formula; space group; system; method; frequency below which phonons contribute 90% of κL [cm-1]
gallium metaphosphate; #14; absolute temperature 600 K; r²SCAN; 272